rev-vdW-DF2 predicts that Ag adatom on freestanding monolayer 1T-SnS$_2$ (remark: depends on the cell's size; a carrier spreads over the cell; not checked against measurements) has a binding energy of the free neutral atom to the sheet (positive if bound) of 1.73 eV.
HSE06 predicts that an interstitial tungsten atom inside an isolated WS$_2$ monolayer (2H polytype) with both in-plane lattice constants expanded by 4% (remark: not checked against measurements) has a binding energy of the free neutral atom to the sheet (positive if bound) of 3.26 eV.
r2SCAN+rVV10 gives substrate-free 1L 2H-MoS$_2$ containing an intralayer B interstitial (remark: the same atoms are lower as another defect; not checked against measurements) a binding energy of the free neutral atom to the sheet (positive if bound) of 2.67 eV.
r2SCAN+rVV10 predicts that Pt adatom on free-standing monolayer 2H-WSe$_2$ (remark: not checked against measurements) has a binding energy of the free neutral atom to the sheet (positive if bound) of 2.69 eV.
r2SCAN+rVV10 predicts that Y adatom on free-standing monolayer 2H-MoSe$_2$ (remark: the same atoms are lower as another defect; not checked against measurements) has a binding energy of the free neutral atom to the sheet (positive if bound) of 2.17 eV.
rev-vdW-DF2 gives Si adsorbed on free-standing single-layer h-BN (remark: not checked against measurements) a binding energy of the free neutral atom to the sheet (positive if bound) of 0.75 eV.
HSE06 gives Cr adatom on free-standing monolayer 2H-MoTe$_2$ (remark: the same atoms are lower as another defect; not checked against measurements) a binding energy of the free neutral atom to the sheet (positive if bound) of 0.69 eV.
r2SCAN+rVV10 gives Bi_ad on free-standing ML GaS (remark: not checked against measurements) a binding energy of the free neutral atom to the sheet (positive if bound) of 0.21 eV.